Computed values

crystal  symmetry  method  result
monoclinic YBiO2S  No. 11  r2SCAN shifted to the HSE06 gap  refractive index n (λ → ∞) 2.41; ion-clamped dielectric constant 5.83; RI at 589 nm 2.54; long-wavelength birefringence 0.130; birefringence at a wavelength of 589 nm 0.160; Abbe number 15
vacancy-ordered double perovskite Cs2TiCl6  -  r2SCAN+rVV10 shifted to the HSE06 gap  refractive index n (λ → ∞) 1.87; ion-clamped dielectric constant 3.48; RI at 589 nm 1.94; Abbe number 15; direct optical absorption onset E_onset at 1 μm⁻¹ 3.73 eV; calculated absorption onset relative to the band gap 0.15 eV
trigonal KSiBO4  No. 159  r2SCAN shifted to the HSE06 gap  refractive index n (λ → ∞) 1.58; ion-clamped dielectric constant 2.49; RI at 589 nm 1.59; long-wavelength birefringence 0.003; birefringence at a wavelength of 589 nm 0.002; Abbe number 93
monoclinic MgSnGe2O6  No. 15  r2SCAN shifted to the HSE06 gap  refractive index n (λ → ∞) 1.89; ion-clamped dielectric constant 3.56; RI at 589 nm 1.95; long-wavelength birefringence 0.071; birefringence at a wavelength of 589 nm 0.076; Abbe number 17
monoclinic AuSc2NpO8  No. 12  r2SCAN shifted to the HSE06 gap  refractive index n (λ → ∞) 2.26; ion-clamped dielectric constant 5.10; RI at 589 nm 2.37; long-wavelength birefringence 0.276; birefringence at a wavelength of 589 nm 0.313; direct optical absorption onset E_onset at 1 μm⁻¹ 2.80 eV
NaHoNiWO6  P21  r2SCAN+U shifted to the HSE06 gap  refractive index n (λ → ∞) 2.11; ion-clamped dielectric constant 4.45; RI at 589 nm 2.17; long-wavelength birefringence 0.051; birefringence at a wavelength of 589 nm 0.061; Abbe number 25
LiCa2CuN2  P42/mnm  r2SCAN shifted to the HSE06 gap  refractive index n (λ → ∞) 2.45; ion-clamped dielectric constant 5.99; RI at 589 nm 2.87; long-wavelength birefringence 0.086; birefringence at a wavelength of 589 nm 0.359; direct optical absorption onset E_onset at 1 μm⁻¹ 2.16 eV
monoclinic Rb2K2PdO4  No. 12  r2SCAN shifted to the HSE06 gap  refractive index n (λ → ∞) 2.16; ion-clamped dielectric constant 4.68; RI at 589 nm 2.58; long-wavelength birefringence 0.553; birefringence at a wavelength of 589 nm 1.847; direct optical absorption onset E_onset at 1 μm⁻¹ 1.49 eV